{"formula": "VSnSe4", "sg": "P2/m", "xc": "rev-vdW-DF2", "remark": "doubtful: the cell and its end members may not have kept one structure", "SnSe₂–VSe₂ mixing energy (P3̄m1 endmembers as reference) [meV atom⁻¹]": 70.43}
{"formula": "VSn₃Se₈", "sg": "#164", "xc": "rev-vdW-DF2", "remark": "doubtful: the cell and its end members may not have kept one structure", "SnSe₂–VSe₂ mixing energy (P3̄m1 endmembers as reference) [meV atom⁻¹]": 54.72}